Calculated properties

* BaSn2O3 (C2/c), +2.25% shear strain between [001] and [010]: r²SCAN (remark: without LO-TO splitting) maximum zone-center phonon frequency (no LO-TO splitting) 636 1/cm
* In$_{6}$N$_{2}$P$_{2}$SbAs (P1, triclinic): vdW-DF-cx (remark: doubtful: it includes the strain energy of another functional's geometry) ΔH$_{f}$ 0.02 eV/atom
* La2GaGe (Fm-3m): mBEEF ΔH$_{f}$ -0.62 eV/atom
* CrB4 (Immm): r²SCAN lowest optical phonon frequency at Γ (imaginary shown as negative) 382.2 1/cm
* Ti2CoAl (F-43m): r²SCAN (remark: doubtful; without LO-TO splitting) maximum zone-center phonon frequency (no LO-TO splitting) 343 1/cm
* CrWF$_{6}$ (R-3, rhombohedral): MVS maximum site-projected spin moment 2.713 μ_B
* BaAu$_{2}$Si$_{2}$ (I4/mmm, tetragonal): PET-MAD-S 1.6 (machine-learned potential) bulk modulus B$_{0}$ 79 GPa
* ordered In$_{0.25}$Ga$_{0.5}$Al$_{0.25}$P (I-4, tetragonal): PBEsol Voigt–Reuss–Hill shear modulus 44.84 GPa, E$_{Hill}$ 113.4 GPa, elastic tensor component C$_{11}$ 122.0 GPa, elastic tensor component C$_{12}$ 60.00 GPa, elastic tensor component C$_{13}$ 59.98 GPa
* LuScCu$_{2}$O$_{2}$Te$_{2}$ (P4mm, tetragonal), lattice fixed to that of LuScCu$_{2}$O$_{2}$Se$_{2}$: PBEsol+U+D3(BJ)-ATM lowest optical phonon frequency at Γ (imaginary shown as negative) 85.08 1/cm
* La$_{2}$CuOsSi$_{6}$ (Amm2, orthorhombic): HSE06 theoretical band gap 0.00 eV
* Sr$_{3}$Ti$_{2}$ZrO$_{9}$ (P-3m1, trigonal): CAM-B3LYP (remark: without LO-TO splitting) maximum zone-center phonon frequency (no LO-TO splitting) 873 1/cm
* Zr$_{3}$SeS$_{2}$H$_{3}$Cl$_{3}$ (Cm, monoclinic): r²SCAN (remark: doubtful: it includes the strain energy of another functional's geometry) ZrSHCl–ZrSeHCl mixing energy (R3m endmembers as reference) -0.040 meV atom⁻¹